Calculated properties

CrAgO3F (C2/m, #12), two-dimensional structure, 1 layer | HSEsol | calculated band gap 3.33 eV
BiMnO4 (Cmmm, #65), magnesium on the manganese site (Mg_Mn), 1 in 4 | HSE06 | density of states within about 0.4 eV of the Fermi energy 0.080 states/eV per atom | near-EF spin polarization 14.59 % | M_tot per cell 10.36 Bohr magnetons | maximum site-projected spin moment 3.599 Bohr magnetons
Zn2Pt2Ti(100) (C2/m, #12), 9.2 Å film | HSE06 | density of states within about 0.2 eV of the Fermi energy 0.493 states/eV per atom
SnGe4Si (P1, #1), neutral tin-site vacancy (V_Sn) (next to 4 Ge), 24-atom cell | HSE06 | density of states within about 0.4 eV of the Fermi energy 0.111 states/eV per atom
Sc3C2 (P-3m1), neutral Sc vacancy (3-fold site), 35-atom cell | r2SCAN+D3(BJ) | density of states within about 0.4 eV of the Fermi energy 0.420 states/eV per atom
Ca4Bi3SbSe8F4 (I4mm) | HSE06+D3(BJ) (remark: doubtful: it includes the strain energy of another functional's geometry) | enthalpy of mixing ΔH_mix from the P4/nmm end members CaBiSe2F and CaSbSe2F 2.631 meV per atom
B2NP (R3m), (11-20) surface, 7.3 Å film | HSE06 | CBM depth below vacuum 4.38 eV
Cu2InGaSe2Te2 (C2), (100) surface, 5.9 Å film | HSE06 | calculated minimum direct band gap 1.690 eV
Zn4Cr, (110) thin film, about 13 Å thick ({210} on the underlying cubic axes) | PBEsol | net magnetic moment μ 0.67 μB per atom
Co3FeY2 (P63/mmc, #194) | HSE06 | net magnetic moment μ 0.94 μB per atom
ordered K0.5Na0.5RuO3 (C2/c, #15) | r2SCAN (remark: not the ground state) | VRH shear modulus G 9.32 GPa | E_Hill 24.52 GPa | maximum site-projected spin moment 0.482 Bohr magnetons | isotropic Poisson ratio (VRH) 0.315 | longitudinal acoustic velocity (polycrystalline average) 3.277 km s⁻¹ | S-wave velocity of the polycrystalline material 1.702 km s⁻¹
Ru3TiP2(010) (Pmc21, #26), 20.4 Å film | r2SCAN (remark: doubtful: the average over energy may be far from the value at the Fermi level itself, and can even change the other way) | density of states within about 0.2 eV of the Fermi energy 0.363 states/eV per atom